Computed values

| formula | space group | system | method | remark | result |
|---|---|---|---|---|---|
| intermetallic Ir3Pt4Cu | P4/mmm, #123 | - | r2SCAN meta-GGA | - | average DOS within approximately ±0.2 eV of the Fermi level 1.273 states/eV per atom; isotropic shear modulus μ (Hill approximation) 112.7 GPa; E_Hill 298.8 GPa; stiffness matrix element C11 439.4 GPa; stiffness matrix element C12 203.1 GPa; stiffness matrix element C13 231.7 GPa |
| 1T-VTe2 | P-3m1 | +3% biaxial strain in the (0001) plane | DFT-LDA | - | average DOS within approximately ±0.2 eV of the Fermi level 0.848 states/eV per atom; mean magnitude of the group velocity on the Fermi surface 2.781 10⁵ m/s; electron spin polarization in an energy window around EF 0.67 %; largest atomic spin magnetic moment 0.429 μB |
| intermetallic Os4Ni5 | I4/mmm, #139 | - | HSE06 hybrid DFT | - | average DOS within approximately ±0.2 eV of the Fermi level 0.735 states/eV per atom |
| intermetallic AgCuBi | I4/mmm, #139 | +2.4% strain applied along the [100] axis | HSEsol | - | average DOS within approximately ±0.2 eV of the Fermi level 0.399 states/eV per atom |
| intermetallic Hf5Zn3 | P4/mmm, #123 | (001) in-plane biaxial strain of -3% | DFT-LDA | doubtful: the k-mesh, or the interpolation on it, may be too coarse | average DOS within approximately ±0.2 eV of the Fermi level 0.680 states/eV per atom |
| In2SnC | P63/mmc | - | DFT (PBEsol) | - | average DOS within approximately ±0.2 eV of the Fermi level 0.271 states/eV per atom |
| WMo2Co2 | I4mm | - | DFT (PBEsol) | - | average DOS within approximately ±0.2 eV of the Fermi level 1.162 states/eV per atom; electron spin polarization in an energy window around EF -37.88 %; largest atomic spin magnetic moment 0.886 μB |
| La6C2BiSb | Fm-3m, #225 | - | DFT (PBEsol) | - | average DOS within approximately ±0.2 eV of the Fermi level 0.751 states/eV per atom; isotropic shear modulus μ (Hill approximation) 40.38 GPa; E_Hill 101.0 GPa; stiffness matrix element C11 138.4 GPa; stiffness matrix element C12 32.11 GPa; stiffness matrix element C44 33.56 GPa |
| delta-TaN | Fm-3m, #225 | under 7.5 GPa | DFT (PBEsol) | - | average DOS within approximately ±0.2 eV of the Fermi level 0.397 states/eV per atom; mean magnitude of the group velocity on the Fermi surface 10.16 10⁵ m/s |
| VS | Pnma | -2.4% biaxial strain in the (010) plane | LAK | - | average DOS within approximately ±0.2 eV of the Fermi level 0.825 states/eV per atom |
| intermetallic ZrRuCoAl | F-43m, #216 | - | AM05 | - | average DOS within approximately ±0.2 eV of the Fermi level 0.165 states/eV per atom; mean magnitude of the group velocity on the Fermi surface 3.465 10⁵ m/s |
| Fe2Pt2Ni3 | Cmmm | -0.5% uniaxial strain along [100] | BEEF-vdW | - | average DOS within approximately ±0.2 eV of the Fermi level 1.086 states/eV per atom; electron spin polarization in an energy window around EF -56.35 %; largest atomic spin magnetic moment 2.655 μB |
| iridium tin telluride IrSnTe4 | P2/m, #10 | - | MS0 | - | average DOS within approximately ±0.2 eV of the Fermi level 0.339 states/eV per atom |
| intermetallic Y2AgZn4Ga3 | P-4m2, #115 | - | HSE06 hybrid DFT | - | average DOS within approximately ±0.2 eV of the Fermi level 0.283 states/eV per atom; isotropic shear modulus μ (Hill approximation) 42.98 GPa; E_Hill 109.5 GPa; stiffness matrix element C11 133.3 GPa; stiffness matrix element C12 45.00 GPa; stiffness matrix element C13 58.86 GPa |
| intermetallic LaCuInGa2 | Imm2, #44 | - | BEEF-vdW | - | average DOS within approximately ±0.2 eV of the Fermi level 0.348 states/eV per atom |
| intermetallic Pd2Co3Pt2Ni | I-4m2, #119 | - | r2SCAN+rVV10 | doubtful: the cells may differ in a second way, such as a distortion that only some of them made, so their differences needn't come from the stated change | average DOS within approximately ±0.2 eV of the Fermi level 1.013 states/eV per atom |
| intermetallic RhTi4Al5 | P4/mmm, #123 | - | HSE06 hybrid DFT | - | average DOS within approximately ±0.2 eV of the Fermi level 0.545 states/eV per atom; isotropic shear modulus μ (Hill approximation) 80.91 GPa; E_Hill 201.5 GPa; stiffness matrix element C11 247.5 GPa; stiffness matrix element C12 61.15 GPa; stiffness matrix element C13 97.75 GPa |
| intermetallic VFe2Al | P4/mmm, #123 | - | LDA+SOC | - | average DOS within approximately ±0.2 eV of the Fermi level 0.509 states/eV per atom |
| intermetallic Ta6NiPt | Pm-3, #200 | - | DFT (PBEsol) | - | average DOS within approximately ±0.2 eV of the Fermi level 1.005 states/eV per atom |
| Ta3Pd | Cmmm | at 12 GPa | rev-vdW-DF2 | - | average DOS within approximately ±0.2 eV of the Fermi level 0.889 states/eV per atom; mean magnitude of the group velocity on the Fermi surface 4.272 10⁵ m/s |
| Ti4InN2S | P-6m2, #187 | - | vdW-DF-cx | - | average DOS within approximately ±0.2 eV of the Fermi level 0.526 states/eV per atom |
| intermetallic YCuPb | P6_3/mmc, #194 | - | TASK | - | average DOS within approximately ±0.2 eV of the Fermi level 0.235 states/eV per atom |
| intermetallic Ru4CoAu4 | I4/mmm, #139 | (100) in-plane biaxial strain of -1.2% | DFT (PBEsol) | - | average DOS within approximately ±0.2 eV of the Fermi level 1.207 states/eV per atom; electron spin polarization in an energy window around EF -28.32 %; largest atomic spin magnetic moment 1.913 μB; elastic strain energy 4.389 meV atom⁻¹; average of the two in-plane principal stresses (tension taken as positive) -3.980 GPa |
| intermetallic IrAu5 | Cmmm, #65 | - | DFT (PBEsol) | - | average DOS within approximately ±0.2 eV of the Fermi level 0.656 states/eV per atom |
| Ge6SiC | P3m1, #156 | (0001) in-plane biaxial strain of -2.4% | GFN1-xTB (tight binding) | - | average DOS within approximately ±0.2 eV of the Fermi level 0.133 states/eV per atom; elastic strain energy 12.99 meV atom⁻¹; average of the two in-plane principal stresses (tension taken as positive) -4.097 GPa |
| lead copper tungsten oxide Pb2CuWO6 | Fm-3m, #225 | - | DFT (PBEsol) | - | average DOS within approximately ±0.2 eV of the Fermi level 0.199 states/eV per atom; electron spin polarization in an energy window around EF -94.41 %; largest atomic spin magnetic moment 0.641 μB |
| intermetallic AuIn4 | I4_1/a, #88 | - | r2SCAN meta-GGA | - | average DOS within approximately ±0.2 eV of the Fermi level 0.384 states/eV per atom |
| intermetallic Y2NiZn | P4/mmm, #123 | - | WC | - | average DOS within approximately ±0.2 eV of the Fermi level 0.615 states/eV per atom; mean magnitude of the group velocity on the Fermi surface 4.303 10⁵ m/s; isotropic shear modulus μ (Hill approximation) 35.33 GPa; E_Hill 92.44 GPa; stiffness matrix element C11 129.9 GPa; stiffness matrix element C12 58.14 GPa |
| Zr4GaSiC2 | P-6m2 | -1.2% biaxial strain in the (10-10) plane | r2SCAN meta-GGA | - | average DOS within approximately ±0.2 eV of the Fermi level 0.340 states/eV per atom; elastic strain energy 4.571 meV atom⁻¹; average of the two in-plane principal stresses (tension taken as positive) -3.744 GPa |
| YAu4Ag2 | I4/mmm | -1% biaxial strain in the (001) plane | DFT (PBEsol) | - | average DOS within approximately ±0.2 eV of the Fermi level 0.525 states/eV per atom; elastic strain energy 2.142 meV atom⁻¹; average of the two in-plane principal stresses (tension taken as positive) -1.926 GPa |
| intermetallic NiCu5 | Cmmm, #65 | under 5 GPa | HSE06 hybrid DFT | - | average DOS within approximately ±0.2 eV of the Fermi level 0.237 states/eV per atom |
| CrMoN2 | P4/mmm | at 9 GPa | r2SCAN meta-GGA | doubtful | average DOS within approximately ±0.2 eV of the Fermi level 0.473 states/eV per atom; mean magnitude of the group velocity on the Fermi surface 4.664 10⁵ m/s; electron spin polarization in an energy window around EF -15.19 %; largest atomic spin magnetic moment 2.624 μB |